compound & symmetry & case & method & result \\
\hline
Cu$_{2}$CdGeS$_{3}$Te & #8 & Pd$_\text{Cu}$, site fraction 1/8 & PBEsol+DMFT & largest lasting moment of a d shell in the paramagnet 0.045 μB; largest instantaneous moment of a d shell 0.484 μB \\
rutile VO$_{2}$(110) & - & t$_{film}$ = 6.4 Å & r2SCAN+D3(BJ)-ATM & surface energy 0.46 J/m² \\